Simulation summary

Within LAK on r2SCAN geometries, cubic diamond (Fd-3m) with 3.12% substitution of C by Sn (dopant density 5.5×10²¹ cm⁻³) (neutral dopants on a regular lattice, r2SCAN cell of the dopant-free crystal, SOC off) (remark: not checked against measurements) is found to have a theoretical EC − EV of the undoped host of 4.751 eV.
F-substituted α-Ga2O3 (R-3c) ([F] = 2.6×10²¹ cm⁻³, 4.17% of O sites) (neutral dopants on a regular lattice, r2SCAN cell of the dopant-free crystal, SOC off) was studied in TASK on r2SCAN geometries (remark: not checked against measurements), where its theoretical EC − EV of the undoped host equals 4.581 eV.
bulk GaN (P63mc) in which hafnium occupies 6.25% of the gallium positions (impurity density 2.7×10²¹ cm⁻³) (neutral dopants on a regular lattice, r2SCAN cell of the dopant-free crystal, SOC off) was studied in LAK on r2SCAN geometries (remark: not checked against measurements), where its theoretical EC − EV of the undoped host equals 2.704 eV.